At the optB88-vdW//rev-vdW-DF2 level, the reaction Cu(P(CH3)3)(acac)* → Cu(P(CH3)3)* + acac* on Al-terminated θ-CuAl2(001) precovered with 1.6 acac per nm² (1.83 nm² cell, acac: acetylacetonate) (remark: the same calculation in rev-vdW-DF2 missed its lab check on clean surfaces' barriers; the surface itself rearranges; an adsorbed state may be short-lived; it may split as it lands; the layer rearranges into a higher form than its reference, and a lower one may exist; only an estimate, as no saddle converged) shows an activation barrier from the adsorbed reactant of 0.27 eV.
According to HSE06 on r2SCAN+rVV10 geometries, antipolar orthorhombic (Pbca) ZrO2 with La on 3.12% of the cation sites and V on 3.12% of the cation sites (stress-free, one quasi-random Zr30LaVO64 cell) (remark: not checked against measurements) has a highest filled level relative to the polar Pca21 phase's (aligned at the anions) of -0.10 eV and a lowest empty level relative to the polar Pca21 phase's (aligned at the anions) of -0.22 eV.
At the HSE06 hybrid DFT level, a hydrogen–magnesium defect pair (H_i–Mg_Al) in AlN (charge +1, spin 1/2, about Cs symmetry, nucleus: N with 3 Al at 1.91 Å and 1 Mg at 2.23 Å, with the most spin) shows a principal ¹⁴N hyperfine value (smallest in size) of -14.2 MHz, a principal ¹⁴N hyperfine value (middle in size) of -14.3 MHz, a principal ¹⁴N hyperfine value (largest in size) of 75.3 MHz and a core-polarization part of the isotropic ¹⁴N hyperfine coupling of -29.7 MHz.
According to ωB97M-V/SMD//B3LYP-D4 with 12 explicit outer waters, the reduction half-reaction [Te(OH)6] + 2 e⁻ ⇌ [TeO3]²⁻ + 3 H2O in aqueous solution (remark: the method's mean absolute error on like measurements is 0.19 V) has a standard reduction potential vs SHE of 0.43 V.
At the rev-vdW-DF2 level, the reaction Hf(NH3)CpCl2* → Hf(HCl)(NH2)CpCl* on Hf/N-terminated HfN(100) (remark: this method puts whole depositions too far uphill) shows a reaction energy (each species adsorbed separately) of 1.39 eV.
According to r2SCAN + one-dimensional multiphonon theory with HSE06 coupling, a vacancy–scandium defect pair (VO–ScHf) in HfZrO4 (space group #7) (2Hf+2Zr-coordinated O site (mean 2.19 Å), net spin polarization 0 μB in the -1 charge state and 1 μB in the -2 charge state) (remark: the pair isn't bound at some charges; from an extrapolated curve; such values missed their lab check badly, and real capture can be far faster) has a direct multiphonon capture cross-section at 300 K (electron capture at charge -1) of 1.3e-18 cm².
At the rev-vdW-DF2 level, outward migration of Cl at the tetragonal MoSi2(110) surface with mixed Mo/Si termination (θ = 1.9 Cl atoms nm⁻², segregation from the preferred site 2.15–4.3 Å deep to the preferred surface site) (remark: not checked against measurements; metastable, as a structure with a displaced host atom lies over 1 eV lower; a lower route may have been missed; the saddle leads to a state with a displaced host atom; not the effective barrier, as the route passes a lower minimum that would trap the atom) shows an energy of the saddle point relative to the starting site (without zero-point energy) of 0.33 eV.
At the B3LYP-D4/C-PCM level, the third intermediate in the aqueous cleavage of the Si-N bond of Si(NH2)F2-N(SiH3)2 (a cluster model of silicon nitride) by OH⁻ with N(CH3)4⁺ (3 further explicit waters, etchant at 1 mol/L, its parts already together, associative path; at this point: adduct) shows a Si-N distance (bond to the leaving group) of 2.050 Å.
According to TASK, substitutional C on an O site near the amorphous Al2O3/amorphous InGaZn4O7 interface (distance from interface 1 into the amorphous InGaZn4O7: 1.9 Å) (remark: one site in one model; a metastable level in HSE06; the glass itself may hold the carrier; includes a wider rearrangement of the stack; the same calculation in HSE06 missed its lab check) has a transition level above valence band of amorphous InGaZn4O7 (+2/+1) of 1.94 eV, a transition level above valence band of amorphous InGaZn4O7 (+1/0) of 1.26 eV, a transition level above valence band of amorphous InGaZn4O7 (0/-1) of 0.84 eV and a transition level above valence band of amorphous InGaZn4O7 (-1/-2) of 1.64 eV.
According to r2SCAN+rVV10, a wurtzite Al0.67Sc0.33N(0001) capacitor with short-circuited Mo(110) electrodes (8 cation planes thick, ordered alloy with zigzag chains of the rarer cation, bcc Mo strained to fit the film, abrupt single-domain model, with Nb in place of the metal of the electrode's first plane at its top interface, polarized away from the top interface) (remark: the same calculation in HSE06 missed its lab check) has an electron barrier (interface that the polarization points away from) of 0.68 eV, an electron barrier (interface that the polarization points toward) of 1.46 eV, a hole barrier (interface that the polarization points away from) of 2.68 eV and a hole barrier (interface that the polarization points toward) of 1.90 eV.
At the G0W0@ωB97X-D3(BJ)//ωB97X-D3(BJ) level, gaseous ZrCl4(py) (name: tetrachloro(pyridine)zirconium) (remark: not checked against measurements) shows a binding energy of occupied level 25 (counted from the highest, with levels of like energy grouped) of 30.3 eV and a binding energy of occupied level 26 (counted from the highest, with levels of like energy grouped) of 38.3 eV.
According to G0W0@ωB97X-D3(BJ)//ωB97X-D3(BJ), gaseous Ir(allyl)(CO)2 (name: (allyl)dicarbonyliridium) (remark: not checked against measurements) has a binding energy of occupied level 1 (counted from the highest, with levels of like energy grouped) of 8.0 eV, a binding energy of occupied level 2 (counted from the highest, with levels of like energy grouped) of 8.9 eV, a binding energy of occupied level 3 (counted from the highest, with levels of like energy grouped) of 9.7 eV, a binding energy of occupied level 4 (counted from the highest, with levels of like energy grouped) of 9.7 eV, a binding energy of occupied level 5 (counted from the highest, with levels of like energy grouped) of 12.0 eV and a binding energy of occupied level 6 (counted from the highest, with levels of like energy grouped) of 13.8 eV.
At the r2SCAN molecular dynamics level, one impact of a neutral 50 eV Ar atom on Si(100)-(2×1), with one F on each dimer atom (incident along the normal, aimed at a point 0.1 Å from the middle of the widest gap between the top atoms, on a line that passes 1.89 Å from Si 1.2 Å below the top and 0.15 Å from Si 2.5 Å below the top, slab at 0 K) (remark: the slab is thin for this impact; one trajectory, not a mean) shows a greatest depth of the Ar (below the host's highest atom, negative above it) of 3.51 Å.
At the r2SCAN-D4/SMD//B3LYP-D4 with no outer waters level, the aqueous conversion of [RuO2(C2H3O2)(OH)(H2O)] (trigonal bipyramidal, triplet, ligand bound by 1 carboxyl O) to [RuO2(C2H3O2)(OH)(H2O)] (trigonal bipyramidal, singlet, ligand bound by 1 carboxyl O) (ligand, in any protonation state: acetate) (remark: not checked against measurements) shows a standard Gibbs energy change at 25 °C of -2.3 kJ/mol.
According to RPBE//rev-vdW-DF2, the TiSi2(131) surface step SiBrI(ad) → SiI(ad) + Br(ad) (Strukturbericht C54, Si/Ti-terminated, cell edges a < b < c) (remark: not checked against measurements; a bond is so stretched that an adsorbate may be little more than its pieces) has a reaction energy (each species adsorbed separately) of -0.59 eV.
At the ωB97M-V/SMD//B3LYP-D4 level, the Si(OSiH3)2(SiH3)-H + H2SO5 reaction in water oxidizing the Si-H bond (cluster model of silicon's native oxide) (3 extra explicit H2O, preassociated etchant at 1 mol/L, multistep oxidation) (remark: this method missed its lab check; a structure keeps a stray imaginary mode) shows a Gibbs energy of the intermediate relative to the separated reactants (adduct, 25 °C) of 61.3 kJ/mol.